Calculations on a Zn atom (neighbours O at 1.88, 1.95, 2.05 and 2.12 Å; nearest metal In at 2.96 Å; 2.42 Å from the defect) at an O vacancy (charge +1; the missing O was bonded to 2 In and 2 Zn; nearest metals In at 1.9 Å, In at 2.2 Å, Zn at 2.4 Å, Zn at 3.1 Å and Zn at 3.6 Å) in low-density amorphous structure of InGaZnO4 at 5.53 grams per cubic centimetre with HSE06 on r2SCAN geometries (remark: not checked against measurements; a learned potential made the glass; the isotropic part lacks core polarization; this form is never the stable one in HSE06) yield an isotropic ⁶⁷Zn hyperfine coupling of 29.1 MHz, a principal ⁶⁷Zn hyperfine value (smallest in size) of 26.8 MHz, a principal ⁶⁷Zn hyperfine value (middle in size) of 27.8 MHz and a principal ⁶⁷Zn hyperfine value (largest in size) of 32.7 MHz.